When La3Rh4Sn4 (space group Immm) (on the lattice of La3Rh4Ge4) is calculated with DFT-r2SCAN, the DOS near E$_{F}$ (about ±0.4 eV) is 0.534 states/eV per atom.
When InSc$_{2}$S (space group R$\bar{3}$m) is calculated with RPA@r2SCAN, the formation energy from the elements is -1.27 eV per atom.
When Ca2Ni2Al (space group Immm) is calculated with MACE-MPA-0 (machine-learned potential), the V/N is 20.1 A^3/atom.
We ran PET-MAD-S 1.6 (machine-learned potential) on Hg2CdSTe2 (space group I-4m2) and found that its formation energy from the elements is -0.32 eV per atom.
When AgC$_{2}$N$_{3}$ (space group Pnma) (+3% biaxial strain in the (001) plane, other dimensions held) is calculated with DFT-HSE06, the calculated band gap is 4.92 eV.
We ran rMS-RPBEl on PdNiTa (space group Pmmn) and found that its DOS near E$_{F}$ (about ±0.4 eV) is 0.499 states/eV per atom.
We ran r2SCAN-L on Al$_{2}$Pd (space group Fm$\bar{3}$m) (-0.5% biaxial strain in the (110) plane) and found that its V/N is 17.1 A^3/atom.
When D0a Pt$_{3}$Nb (-1% biaxial strain in the (001) plane) is calculated with PET-OMAD-S (machine-learned potential), the energy relative to the unstrained structure is 4.521 meV atom⁻¹ and the mean in-plane stress σ$_{∥}$ (positive = tensile) is -4.885 GPa.